Calculated properties

| Formula | Space group | Case | Functional | Remark | Result |
|---|---|---|---|---|---|
| In-Zn-O in the amorphous phase (In:Zn at. ratio 1:2) | - | O atom (bonded to 2 In and 2 Zn; 3.26 Å from the defect) at an O vacancy holding two H (charge 0; as two H on metals; the missing O was bonded to 2 In and 1 Zn; nearest metals Zn at 1.8 Å, In at 1.9 Å, In at 2.4 Å, In at 3.1 Å and Zn at 3.6 Å) | DFT-r2SCAN | not checked against measurements; a learned potential made the glass; with the core hole its sign may differ | initial-state O 1s binding-energy shift (relative to its element's mean in the defect-free film) 0.47 eV; initial-state O 1s binding-energy shift (relative to the same atom without the defect) 0.18 eV |
| Ga-Zn-O in the amorphous phase (Ga:Zn at. ratio 1:5) | - | O atom (bonded to 4 Zn at 1.95 to 2.02 Å) (the higher in coupling of 2 such), defect-free quenched configuration #3 | DFT-r2SCAN | such values missed their lab check; a learned potential made the glass | quadrupole coupling C_Q of ¹⁷O 2.15 MHz; field-gradient asymmetry η 0.55 |
| α-cristobalite SiO2(101) with 4.9 single silanols per nm² | - | band of the symmetric Al-C stretch of CH3 bonded to Al (the lower in wavenumber of 2 such; one mode per cell) at the reacting site after the step O-SiMe3* + Al2Me6 → O-Al2Me5* + SiMe4 (earlier: SiMe3(NMe2) binds at O-H and loses NMe2 as HNMe2), 1.6 nm² cell | rev-vdW-DF2 | the product may have lower forms | mean length of the stretching bonds 1.970 Å |
| Zr-doped Sr4Ti3O10 (Ruddlesden-Popper phase, 2 Ti replaced per 2 formula units) | - | lowest-energy arrangement found, stress-free relaxation, SG P21/c, a ≤ b per the ideal Ruddlesden-Popper cell, single domain at 0 K with strain fixed | DFT-PBEsol | the same calculation in r2SCAN+rVV10 missed its lab check; the Ruddlesden-Popper cell can't hold tilts that may lower it; functionals disagree over twofold along one direction | mean static permittivity 62.4; static permittivity along a 79.4; static permittivity along b 79.4; static permittivity along c 28.3 |
| layered hexagonal (held flat) ZnO with Be on 25% of the cation sites | - | clamped to the wurtzite phase's (0001) plane at 0% biaxial strain, one quasi-random Zn36Be12O48 cell | r2SCAN+rVV10 | not checked against measurements | lattice constant a 3.089 Å; lattice constant c 4.990 Å |
| polar orthorhombic (Pca21) Hf0.5Zr0.5O2 with Ta on 12.5% of the cation sites and N on 6.25% of the anion sites | - | stress-free, one quasi-random Hf14Zr14Ta4O60N4 cell | DFT-HSE06 | - | mean static permittivity (at fixed strain) 24.2; static permittivity along the long axis a (at fixed strain) 20.9; static permittivity along b (at fixed strain) 25.5; static permittivity along the polar axis c (at fixed strain) 26.3 |
| In-Ga-O in the amorphous phase (In:Ga at. ratio 1:1) | - | Ga atom (bonded to 4 O; 3.29 Å from the defect) at interstitial H (charge -1; as H on metal; nearest metals In at 1.8 Å, In at 2.1 Å, In at 3.1 Å, Ga at 3.3 Å and Ga at 3.3 Å) | DFT-r2SCAN | such values missed their lab check; a learned potential made the glass; usually not the lowest form at this charge; includes a lasting rearrangement of the glass | quadrupole coupling C_Q of ⁷¹Ga 26.3 MHz; field-gradient asymmetry η 0.69 |
| monoclinic Ga2O3 (gallium oxide) | #12 | brittle cleavage on a (100) plane containing an interstitial hydrogen layer, β-Ga2O3-type structure, b < c < a, β = 104°, 5.64 H/nm² (1 per primitive surface cell), charge-neutral cell, cleaved between atomic planes 1.83 Å apart, O-terminated on both faces | DFT-r2SCAN | - | traction (at a rigid opening of 0.25 Å) 8.88 GPa; traction (at a rigid opening of 0.34 Å) 9.02 GPa; traction (at a rigid opening of 0.45 Å) 8.94 GPa; traction (at a rigid opening of 0.65 Å) 7.70 GPa; traction (at a rigid opening of 0.9 Å) 5.92 GPa; traction (at a rigid opening of 1.4 Å) 3.43 GPa |
| TiN/o-Hf0.5Zr0.5O2/TiN stack in short circuit ((001)-oriented Pca2_1 film, Ti-terminated (111) electrodes) | - | 8 cation planes thick, ordered alloy, rock-salt TiN strained to fit the film, abrupt single-domain model, polarization counted from cubic fluorite, with Pt in place of the metal of the electrode's first plane at its top interface | TASK on r2SCAN+rVV10 geometries | not checked against measurements; an electrode reconstructed; such voltages were far off in lab checks, mostly with the wrong sign | built-in voltage (top electron barrier minus bottom, at zero displacement field) 2.17 V |
| m-ZrO2 | - | nitrogen-fluorine pair (N_{O}–F_{i}), charge -1, spin 1/2, on the O site with 3 Zr at a mean 2.09 Å, about C1 symmetry, nucleus: Zr with 6 O at 2.07 to 2.35 Å, 1 N at 2.13 Å and 1 F at 2.54 Å, 2.13 Å from the atom with the most spin | DFT-HSE06 | this charge is never the stable one; the isotropic part is numerically unsure by about 3 MHz; the isotropic part lacks core polarization | principal ⁹¹Zr hyperfine value (smallest in size) -0.82 MHz; principal ⁹¹Zr hyperfine value (middle in size) -1.85 MHz; principal ⁹¹Zr hyperfine value (largest in size) -7.44 MHz |
| aqueous-phase reaction of H2O with Ge(GeH3)(OH)2-GeH3 (Ge cluster model) that breaks the Ge-Ge bond | - | direct mechanism in pure water, no adduct, 6 extra explicit H2O, alternative to the lowest-energy path found | r2SCAN-D4/SMD//B3LYP-D4 | this method missed its lab check; ωB97M-V's barriers for Ge and SiGe are far above those from measured etch rates | Gibbs energy barrier at 25 °C (largest rise from the reactants or any minimum reached first) 123.8 kJ/mol |
| elementary step SiH2Cl2(ads) → SiH2Cl(ads) + Cl(ads) on CO-precovered (5.7 nm⁻²) δ-Ni2Si(100) with Ni termination, indexed in the b < a < c setting | - | lateral cell area: 1.05 nm² | r2SCAN+rVV10//rev-vdW-DF2 | not checked against measurements; the layer rearranges into a higher form than its reference, and a lower one may exist; an adsorbed state may be short-lived | reaction energy (each species adsorbed separately) -0.08 eV |
| gas-phase protolysis TaH3Cp2 + CH3CH2OH → TaH2(CH3CH2O)Cp2 + H2 | - | - | r2SCAN-D4//ωB97X-D3(BJ) | the same calculation in ωB97M-V missed its lab check on transition metals' reaction enthalpies | reaction enthalpy at 298 K -31.1 kJ/mol |
| Ga-Zn-O in the amorphous phase (Ga:Zn at. ratio 1:1) | - | Ga atom (with a share of the trapped electrons; neighbours O at 1.86, 1.90 and 1.98 Å; nearest metal Zn at 2.44 Å; 3.14 Å from the defect) at an O vacancy holding one H (charge -1; as H on metal; the missing O was bonded to 2 Ga and 1 Zn; nearest metals Zn at 1.7 Å, Ga at 1.9 Å, Zn at 2.5 Å, Zn at 3.0 Å and Ga at 3.1 Å) | DFT-r2SCAN | a learned potential made the glass; metals trap two of the electrons; includes a lasting rearrangement of the glass | gain of s electrons in the atom's sphere (relative to the same atom without the defect) 0.11 |
| reaction Al(N(CH3)2)3* → Al(N(CH3)2)2* + N(CH3)2* on Al-terminated θ-CuAl2(001) precovered with 6.6 I per nm² | - | lateral cell area: 1.83 nm² | r2SCAN+rVV10//rev-vdW-DF2 | the same calculation in rev-vdW-DF2 missed its lab check on clean surfaces' barriers; the surface itself rearranges; only an estimate, as no saddle converged; it binds differently on the clean surface; further bonds break past the saddle | energy of the transition state less that on the clean surface, both relative to the gas 5.63 eV |
| clean Cu(111) | - | O atom (bonded to C and Ge, and to Cu of the surface; O-C 1.43 Å, O-Ge 1.87 Å, O-surface Cu 2.04 Å) of intact adsorbed Ge(OMe)4, adsorbed at a surface density of 1.14 × 10¹⁴ per cm² | r2SCAN+rVV10 | at best metastable, as a reacted form is lower | height above the adsorbate-free surface's top heavy atom 2.1 Å |
| MgO | Fm-3m | V on Mg's site, charge +1, 2 unpaired electrons, no free-carrier scattering, 1e20 defects/cm³ | PBEsol (partly with r2SCAN force constants) + T-matrix and Boltzmann transport | the same calculation in r2SCAN missed its lab check on dopants that give free carriers; leaves out scattering by the defect's spin or reorientation; sensitive to a small gap between the defect's levels | mean phonon-defect scattering rate from the mass change alone (2 THz) 0.14 ns⁻¹; mean phonon-defect scattering rate from the mass change alone (3 THz) 0.91 ns⁻¹; mean phonon-defect scattering rate from the mass change alone (4 THz) 4.4 ns⁻¹; mean phonon-defect scattering rate from the mass change alone (6 THz) 86 ns⁻¹; mean phonon-defect scattering rate from the mass change alone (8 THz) 38 ns⁻¹; mean phonon-defect scattering rate from the mass change alone (12 THz) 16 ns⁻¹ |
| an intermediate of the gas-phase ligand exchange WHBr4 + BH3 → WH2Br3 + BH2Br | - | doublet, with both the old and the new bonds | ωB97X-D3(BJ) | - | W-Br distance (bond that the reaction breaks) 2.65 Å; W-Br Mayer bond order (bond that the reaction breaks) 0.48; B-H distance (bond that the reaction breaks) 1.27 Å; B-H Mayer bond order (bond that the reaction breaks) 0.66; W-H distance (bond that the reaction forms) 1.95 Å; W-H Mayer bond order (bond that the reaction forms) 0.28 |
| monoclinic HfO2 | P21/c | Be on Hf's site, charge 0, atom: O with 1 O at 1.49 Å and 1 Hf at 2.13 Å, 1.9 Å from the defect | r2SCAN ΔSCF | such values missed their lab check; metastable, as the same atoms form a lower defect | core-level O 1s binding-energy shift (relative to the same site in the perfect crystal) 1.56 eV; core-level O 1s binding-energy shift (relative to the mean over O's sites in the perfect crystal) 1.32 eV; initial-state part of the O 1s shift (relative to the same site in the perfect crystal) 1.50 eV; final-state (screening) part of the O 1s shift (relative to the same site in the perfect crystal) 0.06 eV |
| In-Zn-O in the amorphous phase (In:Zn at. ratio 5:1) | - | In atom (bonded to 6 O at 2.11 to 2.27 Å), defect-free quenched configuration #7 | HSE06 on r2SCAN geometries | such values missed their lab check, which had only other elements; a learned potential made the glass | quadrupole coupling C_Q of ¹¹⁵In 128 MHz |
| cubic RuTi intermetallic | #221 | magnesium dopant on a ruthenium site, chemical potentials bounded by the elemental phases or spontaneous vacancy formation, competing compounds not considered | DFT-r2SCAN | not checked against measurements | solution energy (Ru-rich, Mg from bulk Mg) 2.36 eV; solution energy (Ti-rich, Mg from bulk Mg) 0.66 eV |
| In-Ga-O in the amorphous phase (In:Ga at. ratio 2:1) | - | O atom (bonded to 2 In and 1 Ga; to 3 In and 1 Ga without the defect; 3.40 Å from the defect) at an O vacancy (charge 0; the missing O was bonded to 4 In; nearest metals In at 1.6 Å, In at 2.2 Å, In at 2.2 Å, In at 2.6 Å and In at 3.6 Å) | DFT-r2SCAN | not checked against measurements; a learned potential made the glass; with the core hole its sign may differ | initial-state O 1s binding-energy shift (relative to its element's mean in the defect-free film) -0.35 eV; initial-state O 1s binding-energy shift (relative to the same atom without the defect) -0.06 eV |
| cubic B1 N1 | #216 | interstitial titanium, charge state 0, 1×10²⁰ defects per cm³ | HSE06 (partly with r2SCAN force constants) + T-matrix and Boltzmann transport | the same calculation in r2SCAN missed its lab check; from a small supercell, whose images affect the defect strongly | mean phonon-defect scattering rate (3 THz) 0.74 ns⁻¹; mean phonon-defect scattering rate (4 THz) 2.7 ns⁻¹; mean phonon-defect scattering rate (6 THz) 24 ns⁻¹; mean phonon-defect scattering rate (8 THz) 300 ns⁻¹; mean phonon-defect scattering rate (12 THz) 200 ns⁻¹; mean phonon-defect scattering rate (16 THz) 240 ns⁻¹ |
| N on O's site in amorphous Ga-Zn oxide (Ga:Zn = 2:1) | - | at an O site originally bonded to Ga at 1.82 Å, Ga at 1.95 Å, Zn at 1.98 Å, Fermi level at the conduction band minimum, against ½N2 and ½O2 | DFT-r2SCAN | a learned potential made the glass; not checked against measurements, and a related check on crystals missed; one site in one model | formation energy (charge +1) 5.07 eV; formation energy (charge -1) 3.85 eV |
| gaseous AlMe(OH) | - | name: hydroxo(methyl)aluminium | G0W0@ωB97X-D3(BJ)//ωB97X-D3(BJ) | not checked against measurements | binding energy of occupied level 1 (counted from the highest, with levels of like energy grouped) 7.7 eV; binding energy of occupied level 2 (counted from the highest, with levels of like energy grouped) 11.1 eV; binding energy of occupied level 3 (counted from the highest, with levels of like energy grouped) 11.8 eV; binding energy of occupied level 4 (counted from the highest, with levels of like energy grouped) 12.0 eV; binding energy of occupied level 5 (counted from the highest, with levels of like energy grouped) 12.6 eV; binding energy of occupied level 6 (counted from the highest, with levels of like energy grouped) 13.1 eV |
| reaction Si2H6* → 2 SiH3* on Ru/Si-terminated CsCl-type RuSi(110) precovered with 6.2 CO per nm² | - | lateral cell area: 0.97 nm² | harmonic transition-state theory on rev-vdW-DF2 | this method missed its lab check on clean surfaces' barriers; an adsorbate has partly split; an adsorbed state may be short-lived; it may split as it lands | log10 of the forward rate constant in s⁻¹ (200 °C) 5.8; log10 of the forward rate constant in s⁻¹ (300 °C) 7.1; log10 of the forward rate constant in s⁻¹ (400 °C) 7.9 |
| the reaction Al(CH3CH(CH2)CH3)2(Cp)* → Al(CH3CH(CH2)CH3)(Cp)* + CH3CH(CH2)CH3* on Al/Co-terminated CoAl(110) | - | - | RPBE//rev-vdW-DF2 | an adsorbate's ring lies on the surface, and has nearly left its metal | activation barrier from the adsorbed reactant 0.37 eV |
| wurtzite GaN | #186 | interstitial iridium, charge +2, spin 1/2, about Cs symmetry, nucleus: Ga with 3 N at 1.86 to 2.08 Å and 1 Ir at 2.33 Å, 2.33 Å from the atom with the most spin, mean of 2 alike | PBEsol on HSE06 geometries | this charge is never the stable one; the isotropic part lacks core polarization | isotropic ⁶⁹Ga hyperfine coupling a -9.83 MHz; axial ⁶⁹Ga hyperfine coupling b (A∥ = a + 2b) 2.54 MHz |
| In-Zn-O in the amorphous phase (In:Zn at. ratio 1:3) | - | O atom (bonded to 4 Zn; to 1 In and 3 Zn without the defect; 3.90 Å from the defect) at interstitial H (charge -1; as a hydroxyl; nearest metals Zn at 2.3 Å, Zn at 2.4 Å, Zn at 2.4 Å, In at 2.7 Å and Zn at 2.8 Å) | DFT-r2SCAN | not checked against measurements; a learned potential made the glass; it may ionize in a larger cell; metals trap two of the electrons, and in HSE06 such forms are almost never as stable as charge +1; includes a lasting rearrangement of the glass; without the cell's charged background, about 0.2 eV higher per unit of positive charge; with the core hole its sign may differ | initial-state O 1s binding-energy shift (relative to its element's mean in the defect-free film) -0.57 eV; initial-state O 1s binding-energy shift (relative to the same atom without the defect) -0.30 eV |
| hydroxyl-covered (0001) face of alpha-Al2O3 bearing 15.3 bridged OH groups per square nanometre | - | Ni atom (in C5H5Ni; bonded to 5 C, and to 3 O of the surface) of the adsorbed product of the step O-H* + NiCp2 → O-Ni(C5H5)* + CpH, adsorbed at a surface density of 0.73 × 10¹⁴ per cm² | PBEsol ΔSCF on r2SCAN+rVV10 geometries | not checked against measurements; the product may have lower forms; about the mean of a spin-split line; functionals disagree widely; less sure for a transition metal in a compound | core-level Ni 2p3/2 binding-energy shift (relative to Ni bonded to 4 C in gaseous Ni(CO)4) -4.28 eV |
| third intermediate in the aqueous cleavage of the Ge-O bond of GeF3-OSi(OH)3 (a cluster model of a silicate of Ge) by OH⁻ | - | 3 further explicit waters, etchant at 1 mol/L, associative path; at this point: adduct | B3LYP-D4/C-PCM | - | Ge-O distance (bond to the leaving group) 1.837 Å |
| a free-standing (-111) film of 6 cation layers cut from monoclinic (P21/c) HfO2 | - | with 2 H2O taken up on each face, doped with 2 La for Hf and 1 O vacancy per 44 Å² cell, dopants in the outermost cation layer | LDA on r2SCAN+rVV10 geometries | not checked against measurements; includes a lasting rearrangement of the host; sensitive to the arrangement of H | change on doping in the vacuum-level step (face near the dopants minus far face) -0.25 eV |